monoclinic Ga2O3, N_i, net spin 1 μB at charge 0 and 0 μB at charge -1, in a metastable form at charge 0; DFT-r2SCAN (remark: the carrier changes its orbital on the way; the host also self-traps holes; from an extrapolated curve; such barriers missed their lab check, and real ones can be far lower); classical h⁺ capture barrier (CCD curve crossing, q_initial = -1): 0.07 eV
low quartz (SiO2), V_O-C_Si pair, charge +1, spin 1/2, about C1 symmetry, nucleus: O with 2 Si at 1.61 to 1.62 Å, 1.62 Å from the atom with the most spin; DFT-HSE06 (remark: this charge is never the stable one); ¹⁷O HFC principal value Aii (lowest in magnitude): -36.1 MHz; intermediate-magnitude principal value of the ¹⁷O hyperfine tensor: -37.2 MHz; ¹⁷O principal hyperfine coupling constant (largest in magnitude): -75.4 MHz; core-polarization contribution to the ¹⁷O isotropic hyperfine coupling constant: 9.56 MHz
amorphous HfO2 film surface carrying 6.7 fluorine atoms per nm², reaction Hf* + 4 F* + 4 HBr(g) → Hf vacancy + HfBr4(g) + 4 HF(g) at a top Hf atom (originally bonded to 5 F and 1 O), 1.19 nm² cell; r2SCAN+rVV10 (remark: this method missed its lab check on which materials etch; one patch of a glass that a learned potential made; the surface is metastable, as it has a lower form); overall ΔE per removed atom: 5.07 eV
MgCl2 (10-14), reaction Mg(CO)* + 2 Cl* → Mg vacancy + MgCl2(CO)(g) at a top Mg atom (originally bonded to 5 Cl), 1.56 nm² cell; RPBE//r2SCAN+rVV10 (remark: not checked against measurements); E_des(etch product): 1.80 eV
a-Si3N4 with 4.3 NH2/nm² and 4.3 NH/nm², reaction N-H* + RuO4 → N-RuO3(OH)*, 1.16 nm² cell; r2SCAN+rVV10 (remark: its edge-sharing tetrahedra may be unusually reactive; one patch of a glass that a learned potential made; the slab has a lower form); product-state length of the newly formed H–O bond: 0.96 Å; product-state length of the newly formed Ru–N bond: 2.11 Å
SiH3Cl* → SiH3* + Cl* on Ni/Si-terminated NiSi(111); rev-vdW-DF2 (remark: this method missed its lab check; a lower path, on which other bonds change too, may exist); activation energy from the adsorbed reactant: 0.48 eV; transition-state level on the energy profile, with the gas-phase reactant as zero: 0.13 eV
gas-phase reaction AlH2(MeCp) → AlH + cyclo[C(CH3)CHCH2CHCH]; RPBE//PBE0-D3(BJ) (remark: the same calculation in ωB97M-V missed its lab check on main-group barriers; a bond opens before this saddle, over an unknown barrier); enthalpy of activation at 298 K for a single step: 182.5 kJ mol⁻¹
amorphous InGaO_x (In/Ga = 1/5), O atom (bonded to 1 In and 2 Ga; 2.96 Å from the defect) at an O vacancy holding two H (charge +2; as one H on metal and a hydroxyl; the missing O was bonded to 1 In and 3 Ga; nearest metals Ga at 1.9 Å, Ga at 2.2 Å, Ga at 2.3 Å, In at 2.5 Å and Ga at 3.6 Å); HSE06 on r2SCAN geometries (remark: such values missed their lab check; a learned potential made the glass); NQCC C_Q for ¹⁷O: 5.39 MHz
a free-standing (001) film of 8 cation layers cut from polar orthorhombic (Pca21) Hf0.5Zr0.5O2, polar axis c, Hf and Zr in alternate planes, 1×2 cell, with 1 × (O²⁻ added on the positive face and O²⁻ taken off on the negative face) per 53 Å² cell; r2SCAN+rVV10 (remark: not checked against measurements); mean Bader charge of the cations in cation layer 7 from the face the polarization points toward: 2.66 e; mean Bader charge of the cations in cation layer 8 from the face the polarization points toward: 2.59 e
amorphous In-Ga-Zn-O (In:Ga:Zn = 3:1:2), O atom (bonded to 2 In, 1 Ga and 1 Zn; 2.71 Å from the defect) at an O vacancy (charge +2; the missing O was bonded to 2 In and 1 Ga; nearest metals In at 2.2 Å, In at 2.5 Å, Ga at 3.0 Å, Ga at 3.1 Å and In at 3.3 Å); DFT-r2SCAN (remark: not checked against measurements; a learned potential made the glass; includes a lasting rearrangement of the glass; without the cell's charged background, about 0.2 eV higher per unit of positive charge; with the core hole its sign may differ); initial-state O 1s core-level binding energy shift relative to the O average in the defect-free film: 0.44 eV; O 1s BE shift (initial state only, same atom, defective minus pristine): 0.48 eV
Si dangling bond (backed by two N and one O) with added NH2 near the interface of Si4O5N2 on Si(001), 1.9 Å into the amorphous Si4O5N2 from interface 1; HISS (remark: one site in one model; shallow levels aren't counted; a lower structure may be missing); stable charge state throughout the Si band gap: 0.00 e
polar orthorhombic Hf0.5Zr0.5O2 (space group 29) with cation-site Pb at 9.38% and compensating O vacancies on 4.69% of the O sublattice, stress-free, one quasi-random Zr15Hf14Pb3O61 cell, single domain, axis 1 the long one and 3 along the polarization as counted from fluorite; DFT-PBEsol (remark: not checked against measurements); piezoelectric charge constant d33: -3.1 pm/V; piezoelectric charge constant d31: -2.4 pm/V; piezoelectric charge constant d32: -6.5 pm/V; piezoelectric charge constant d15: -4.5 pm/V; piezoelectric charge constant d24: 8.7 pm/V; clamped-film piezoelectric coefficient d33,f along c: -5.67 pm/V
wurtzite GaN, V_N-Sn_Ga pair, net spin 1 μB at charge +1 and 0 μB at charge 0; r2SCAN + one-dimensional multiphonon theory with HSE06 coupling (remark: such values missed their lab check badly, and real capture can be far faster); electron capture cross-section σn at 300 K via direct multiphonon emission, defect charge q = +1 before capture: 7.1e-15 cm²
amorphous In-Ga-Zn-O (In:Ga:Zn = 5:1:6), O atom (bonded to 2 In and 1 Zn at 1.95 to 2.09 Å), defect-free, quenched sample 4; r2SCAN with semicore states (remark: such values missed their lab check; a learned potential made the glass); NQCC C_Q for ¹⁷O: 4.40 MHz
gas-phase dissociation SnH3(NEt2) → SnH3 + NEt2; ωB97M-V//ωB97X-D3(BJ) (remark: not checked against measurements); bond dissociation energy (BDE) at 0 K: 2.49 eV
amorphous InGaZnO4 (cooled at 3 K/ps), Ga atom (with a share of the trapped electrons; neighbours O at 1.88, 1.93 and 1.96 Å; nearest metal Zn at 2.66 Å; 1.68 Å from the defect) at an O vacancy (charge 0; the missing O was bonded to 1 Ga and 2 Zn; nearest metals Zn at 1.5 Å, Ga at 1.7 Å, Zn at 1.9 Å, Zn at 3.2 Å and Zn at 3.5 Å); LAK ΔSCF on r2SCAN geometries (remark: not checked against measurements; a learned potential made the glass); Ga 2p core-level binding energy shift relative to the Ga average in the defect-free film: -0.67 eV
an extra Cu atom in hydrogenated amorphous silicon carbonitride (SiCN:H) with 21% H, charge 0, mean over cells' lowest sites; DFT-r2SCAN (remark: this method missed its lab check; the glass is a bond-switching model; charge or spin leaves the guest in some cells; the guest binds to a flaw of the glass in some cells); NN distance around Cu: 1.60 Å
Ni + Ba system (two neutral atoms in free space), lowest electronic state found, head-on collision, by centre-of-mass energy; scalar-relativistic r2SCAN (remark: not checked against measurements); distance of closest approach at 1000 eV: 0.635 Å; distance of closest approach at 3000 eV: 0.4555 Å
GaN:Se (P6₃mc) with [Se] = 9.2×10²⁰ cm⁻³ (2.08% of N sites), periodic array of neutral dopants, at the undoped r2SCAN lattice, no spin-orbit coupling; TASK on r2SCAN geometries (remark: the same calculation in HSE06 missed its lab check); EF relative to the VB edge: 4.095 eV; shift of the absorption edge to higher energy: 1.274 eV; electron effective mass from the plasma frequency: 0.411 m₀; unscreened plasma energy ħω_p: 1.75 eV
AlH(SH)⁻ formation by electron attachment to gas-phase AlH2(SH) with loss of a neutral hydrogen atom; CCSD(T)//ωB97X-D3(BJ) (remark: not checked against measurements); Eth (thermochemical, 0 K): 2.01 eV
polar orthorhombic HfO2 (space group 29) with cation-site Sr at 3.12% and compensating O vacancies on 1.56% of the O sublattice, (001) film at +1% biaxial strain, one quasi-random Hf31SrO63 cell; r2SCAN+rVV10 (remark: not checked against measurements); average low-frequency dielectric constant at constant strain: 22.1; out-of-plane static dielectric constant at fixed strain: 22.8; one third of the trace of the optical dielectric tensor: 4.67; static relative permittivity εr along the long axis a at constant strain: 19.7; ε22^S (static): 23.8; low-frequency dielectric constant along [001], the polar axis, at constant strain: 22.8
gaseous IrOBr3, name: tribromooxoiridium; binary-encounter-Bethe (BEB) theory on Hartree-Fock orbitals with an ωB97M-V threshold (remark: not checked against measurements; Hartree-Fock's electronic state may differ from DFT's); maximum total EI cross section: 16.7 Å²; electron energy E_max at peak ionization cross section: 70 eV
Si-for-C substitution in the near-interface region of SiO2 on polar-oriented 4H-SiC, 0.4 Å into the 4H-SiC from interface 2, the C face, (000-1), of 4H-SiC against SiO2, at a site bonded to 4 Si; DFT-HSE06 (remark: one site in one model); net spin magnetic moment in charge state +1: 1 Bohr magnetons; shortest bond length of the Si atom, to Si, charge state +1: 2.19 Å; IAO charge of the Si atom, charge state +1: -0.20 e; max. Hirshfeld spin per atom (Si, q = +1): 0.24 Bohr magnetons
Ba + Au system (two neutral atoms in free space), lowest electronic state found, classical scattering by the repulsive part of the potential, by centre-of-mass energy; scalar-relativistic ωB97M-V (remark: not checked against measurements); σm at 100 eV: 5.83 Å²; σm at 300 eV: 3.89 Å²; σm at 1000 eV: 2.30 Å²; σm at 3000 eV: 1.29 Å²
F on O's site in amorphous In-Zn oxide (In:Zn = 2:1), at an O site originally bonded to In at 2.11 Å, In at 2.14 Å, In at 2.16 Å, Zn at 2.39 Å; DD-PBE0 (remark: a learned potential made the glass; not checked against measurements; one site in one model; includes a lasting rearrangement of the glass); (−/+) transition level below the conduction band: -0.79 eV
the reaction WCl6(g) + 5 SiH2Cl2(g) → WSi2(s) + 3 SiCl2(g) + 10 HCl(g); ωB97M-V with measured sublimation enthalpies and rev-vdW-DF2's formation energy of the solid (remark: this method missed its lab check); ΔrH(298 K): 5.79 eV
V_O in a monoclinic-HfO2(010) stack between W(110) electrodes, 4.2 Å from the electrode's outer plane at interface 1, in the monoclinic HfO2, at a site bonded to 3 Hf, 9.4×10¹³ per cm²; DFT-r2SCAN (remark: one site in one model; not checked against measurements); E^f at EF of the metal electrode, vs. O2 molecules: 6.52 eV; energy change on transferring O from this site to an interstitial site within the gate metal (negative if favorable): 6.81 eV; relocation energy of oxygen from this site to the nearest interface (negative if favorable): 1.45 eV
antipolar orthorhombic (Pbca) Hf0.5Zr0.5O2 doped with 6.25 cat.% Ti, stress-free, one quasi-random Hf15Zr15Ti2O64 cell; r2SCAN+rVV10 (remark: not checked against measurements); shortest pseudocubic lattice parameter: 4.992 Å; intermediate pseudocubic lattice parameter: 5.051 Å; longest pseudocubic lattice constant: 5.223 Å
Ge in place of one Mo atom 2.3 Å below the Mo/Si-terminated tetragonal MoSi2(110) surface; r2SCAN+rVV10 on rescaled rev-vdW-DF2 geometries (remark: the same calculation in rev-vdW-DF2 missed its lab check on pure metals; metastable, as a structure with a displaced host atom lies lower); E_sub (Ge replacing Mo, solid Ge and Mo as references): 4.52 eV; seg. energy (ref. like site at depth 4.6 Å, negative favors this site): -0.98 eV
S at the Cu(111)/TaN(0001) coincidence interface with Ta-terminated WC-type TaN, one solute atom per 0.66 nm², matched at 4:3 surface cells, rotated by 30°, TaN strained by -0.6% and -0.6%; RPBE (remark: the same calculation in r2SCAN missed its lab check; an idealized interface, with no sites tried inside the TaN; the conductor would break within itself first); Rice-Wang change in work of separation per solute atom, solute on the Cu fracture surface (negative if embrittling): -0.92 eV
aqueous cleavage of the Si-H bond of SiH(SiH3)2-H (a cluster model of silicon) by HF with HCl, 3 further explicit waters, etchant at 1 mol/L, its parts already together, direct path with no adduct; LC-ωPBE-D3(BJ)/SMD//B3LYP-D4 (remark: this method missed its lab check); Δ‡G at 25 °C (greatest increase from the reactants or any preceding local minimum): 98.5 kJ mol⁻¹; lg(k/s⁻¹) per bond from Eyring theory at 25 °C and c(preassociated etchant) = 1 mol/L: -4.5
Cs adatom on free-standing O-doped 1H-MoS2 monolayer (one upper-face S replaced by O), where it lands from above, in a periodic sheet of 81 atoms; r2SCAN+rVV10 (remark: the spin state depends on the k-mesh); highest occupied level relative to vacuum on the atom side: -3.59 eV; LUMO energy relative to the vacuum level on the atom's side: -3.52 eV